compound  system  functional  remark  segregation energy from a substitutional site in bulk Rh (negative if bound) [eV]
manganese impurity at the CSL Σ3 (112)[11̄0] symmetric tilt boundary in face-centred cubic rhodium  replacing rhodium 1.4 Å from the grain-boundary plane, one solute atom for every 0.71 nm²  r2SCAN meta-GGA  this method missed its lab check  -0.01